DFT results

HfO2 in Pca2_1, No. 29, Zr(Hf)-V(O) pair, charge +1, spin 1/2, on the O site with 3 Hf at a mean 2.10 Å, about C1 symmetry, nucleus: O with 2 Hf at 2.05 to 2.15 Å and 1 Zr at 2.12 Å, 2.12 Å from the atom with the most spin; r²SCAN on HSE06 geometries (remark: the electron may be partly the host's own; in a test radical the isotropic part was over 25% off the all-electron value); isotropic hyperfine interaction with the oxygen-17 nucleus -10.9 MHz; anisotropic ¹⁷O hyperfine coupling constant b (A∥ = a + 2b) -3.74 MHz
α-Al2O3 in R-3c, F on O's site next to Hf on Al's site, charge -1, spin 1/2, about C1 symmetry, nucleus: O with 4 Al at 1.86 to 1.98 Å, 3.28 Å from the atom with the most spin; r²SCAN on HSE06 geometries (remark: in a test radical the isotropic part was over 25% off the all-electron value); isotropic hyperfine interaction with the oxygen-17 nucleus -8.81 MHz; anisotropic ¹⁷O hyperfine coupling constant b (A∥ = a + 2b) -1.64 MHz